{"compound": "isolated slab with 8 metal-atom layers built from bulk P21/c Hf0.5Zr0.5O2 in the (110) orientation", "system": "alternating Hf and Zr planes, 3 O per surface per 38 Å² cell replaced by 2 F each", "method": "r2SCAN+rVV10", "remark": "not checked against measurements", "mean Bader charge of the cations in cation layer 1 from the higher-vacuum-level face [e]": 2.72, "mean Bader charge of the cations in cation layer 2 from the higher-vacuum-level face [e]": 2.72, "mean Bader charge of the cations in cation layer 3 from the higher-vacuum-level face [e]": 2.66, "mean Bader charge of the cations in cation layer 4 from the higher-vacuum-level face [e]": 2.66, "mean Bader charge of the cations in cation layer 5 from the higher-vacuum-level face [e]": 2.66, "mean Bader charge of the cations in cation layer 6 from the higher-vacuum-level face [e]": 2.66}
{"compound": "unsupported (001) nanosheet comprising 6 cationic layers of t-HfO2 (P42/nmc)", "system": "(a, b, c) = (3.6, 3.6, 5.2) Å for indexing, 2:1 F-for-O exchange on both faces, 2 O replaced per face per 25 Å² cell", "method": "r2SCAN+rVV10", "remark": "not checked against measurements; it may have no barrier to the lower form; only metastable", "⟨q_Bader⟩ of cations in cation layer 1 (surface layer = 1, average of both faces) [e]": 2.70, "⟨q_Bader⟩ of cations in cation layer 2 (surface layer = 1, average of both faces) [e]": 2.69, "⟨q_Bader⟩ of cations in cation layer 3 (surface layer = 1, average of both faces) [e]": 2.67}
{"compound": "freestanding (201)-oriented antipolar Pbca ZrO2 thin film with a thickness of 8 cation layers", "system": "hkl in the 10.1 × 5.3 × 5.1 Å cell setting, 3 H2O/75 Å² adsorbed on each face", "method": "r2SCAN+rVV10", "remark": "not checked against measurements", "⟨q_Bader⟩ of cations in cation layer 1 (surface layer = 1, average of both faces) [e]": 2.64, "⟨q_Bader⟩ of cations in cation layer 2 (surface layer = 1, average of both faces) [e]": 2.68, "⟨q_Bader⟩ of cations in cation layer 3 (surface layer = 1, average of both faces) [e]": 2.68, "⟨q_Bader⟩ of cations in cation layer 4 (surface layer = 1, average of both faces) [e]": 2.68}